1. Ni2SiO4 in Fd-3m, +1.6% biaxial strain in the (110) plane: optB88-vdW net magnetic moment μ 0.57 μB per atom
2. MnIr5 in Cmmm, no. 65: LDA net magnetic moment μ 0.31 μB per atom
3. CoRhF6 in R-3: PBEsol net magnetic moment μ 0.50 μB per atom
4. CaReF6 in R-3: LDA net magnetic moment μ 0.38 μB per atom